Simulation summary

* Na$_{3}$Pd$_{3}$IrO$_{8}$ in C2/m: DFT (r2SCAN) net magnetic moment μ 0.00 Bohr magnetons per atom
* Cs$_{3}$NpCl$_{6}$ in C2/m: r2SCAN+rVV10 net magnetic moment μ 0.40 Bohr magnetons per atom
* CoCO3 in Pnma: r2SCAN+U net magnetic moment μ 0.00 Bohr magnetons per atom
* FeNiP in P4/nmm: DFT (r2SCAN) net magnetic moment μ 0.39 Bohr magnetons per atom
* LaSc$_{2}$Ag in P4/mmm: DFT (r2SCAN) net magnetic moment μ 0.00 Bohr magnetons per atom
* CsCeBr$_{4}$ in Cmcm: r2SCAN+U net magnetic moment μ 0.00 Bohr magnetons per atom
* AgCuVO4 in I-4: DFT (r2SCAN) net magnetic moment μ 0.00 Bohr magnetons per atom
* ScCo$_{4}$B$_{4}$ in P4$_{2}$/nmc: DFT (r2SCAN) net magnetic moment μ 0.00 Bohr magnetons per atom